compound & space group & functional & unit-cell parameter a [Å] & unit-cell edge length b [Å] & unit-cell edge length c [Å] \\
\hline
Ca3Ga8 & Immm & r2SCAN & 4.266 & 4.294 & 25.49 \\